Calculated properties

Formula	Symmetry	Theory	Result
BaY$_{3}$Te$_{4}$ (barium yttrium telluride)	P6$_{3}$mc	r2SCAN+rVV10	density ρ 5.95 g cm⁻³; energy above the lowest-energy combination of other phases 29 meV atom⁻¹; cohesion energy 4.82 eV/atom; D(E$_{F}$) 0.51 per eV per atom
Hf$_{2}$O$_{2}$F$_{6}$	Cmmm	r2SCAN+rVV10	density ρ 6.34 g cm⁻³; energy above the lowest-energy combination of other phases 262 meV atom⁻¹; cohesion energy 5.85 eV/atom
Cd3ZnS4	P63mc	r2SCAN+rVV10	density ρ 4.69 g cm⁻³; energy above the lowest-energy combination of other phases 7 meV atom⁻¹; cohesion energy 3.07 eV/atom
RbErSbF7	Cmcm	r2SCAN+rVV10	density ρ 4.95 g cm⁻³; energy above the lowest-energy combination of other phases 110 meV atom⁻¹